DFT results

When a Ga atom (neighbours O at 1.82, 1.86 and 1.90 Å; H at 1.53 Å; nearest metal In at 3.00 Å; 1.53 Å from the defect) at an O vacancy holding one H (charge -1; as H on metal; the missing O was bonded to 2 In and 2 Ga; nearest metals In at 1.6 Å, In at 2.0 Å, Ga at 2.2 Å, Ga at 3.0 Å and Ga at 3.3 Å) in amorphous indium-gallium oxide (2:1 In:Ga) is calculated with r²SCAN ΔSCF (remark: not checked against measurements; a learned potential made the glass; it may ionize in a larger cell; metals trap two of the electrons, and in HSE06 such forms are almost never as stable as charge +1; includes a lasting rearrangement of the glass; without the cell's charged background, about 0.2 eV higher per unit of positive charge), the Ga 2p XPS binding energy shift vs. the mean over Ga atoms in the defect-free film is -0.56 eV.
When the band of the O-H stretch of hydrogen-bonded OH bonded to Si (3 modes per cell) at the reacting site before the step O-H* + HfCl4 → O-HfCl3* + HCl on α-quartz SiO2(10-10) with 7.6 vicinal silanols per nm² (1.3 nm² cell) is calculated with r²SCAN+rVV10 (remark: such values missed their lab check in r2SCAN+rVV10), the intensity-weighted ⟨ν̃_harm⟩ is 3406 cm⁻¹ and the harmonic wavenumber ν̃ of the deuterated analogue (D instead of H) is 2484 cm⁻¹.